Formula  Symmetry  System  Method  Remark  Result
NiPtAuZn  P4/mmm  no spin  LDA  doubtful: it includes the strain energy of another functional's geometry  total energy minus that of the run with ferromagnetic starting moments -9.73 meV per Ni atom
WRh  Amm2  -  HSE06  -  DOS near E_F (about ±0.4 eV) 0.650 states/eV per atom
Zr₂TiVS₈  #164  at a pressure of 2 GPa  SCAN  -  maximum site-projected spin moment 1.248 μ_B
BaAgAsS₄  #82  -  HSE06+BSE  -  lowest direct exciton binding energy 0.766 eV; excitation energy of the lowest-lying bright excitonic state 2.348 eV
Mo₂SnS₆  #164  at the lattice parameters of Zr₂SnS₆  rev-vdW-DF2  -  DOS near E_F (about ±0.2 eV) 0.635 states/eV per atom
ordered Li₀.₅Na₀.₅AlSe₂  #121  -  PBEsol  -  ρ_calc 3.371 g/cc; mean distance to the closest neighbouring atom 2.477 Å; unit cell dimension a 5.519 Å; c 12.93 Å; average Na-site bond length (4 nearest neighbors) 2.753 Å
Fe₃Pd₂Ni  #74  +0.8% (001) biaxial strain  PBEsol  -  longest Fe–X distance (X = first-shell neighbor) 2.736 Å; lattice strain perpendicular to the (001) planes -0.983 %
Sc2SbSe  R-3m  -2.4% biaxial strain in the (11-20) plane  r²SCAN  -  lattice strain perpendicular to the (11-20) planes 1.796 %
CH₇N₇O₄  #7  +2.4% (001) biaxial strain  r²SCAN+D3(BJ)  doubtful  average electron effective mass 7.94 m₀
Ag₂CuInS₄  #121  +0.8% (001) biaxial strain  r²SCAN  -  unit cell dimension a 5.505 Å; c 11.62 Å; ρ_calc 4.927 g/cc; mean distance to the closest neighbouring atom 2.348 Å; shortest Ag nearest-neighbour distance 2.490 Å; longest Ag–X distance (X = first-shell neighbor) 2.490 Å
silver indium sulfide  #156  -  LDA  doubtful: the average over energy may be far from the value at the Fermi level itself, and can even change the other way  DOS near E_F (about ±0.2 eV) 0.185 states/eV per atom
ordered AlGaS₂.₅Se₀.₅  #5  +1.5% (001) biaxial strain  HSE06  -  theoretical E_g (direct) 2.222 eV; harmonic mean of the directional hole effective masses 0.644 m₀; E_strain 5.258 meV/atom; mean in-plane stress σ_∥ (positive = tensile) 3.047 GPa
ordered Mg₀.₆Hg₀.₂Zn₀.₂S  #160  +1% (11-20) biaxial strain  HSE06  -  theoretical band gap 2.2 eV
Y₃SbO₆  #148  -  r²SCAN+rVV10  doubtful: it includes the strain energy of another functional's geometry  heat of formation -3.2 eV per atom
YRu₃AlSn  #187  -  r²SCAN  -  unit cell dimension a 5.593 Å; c 4.022 Å; ρ_calc 8.197 g/cc; mean distance to the closest neighbouring atom 2.665 Å
In3AlN3As  Pm  -  LDA  -  theoretical band gap 0.0 eV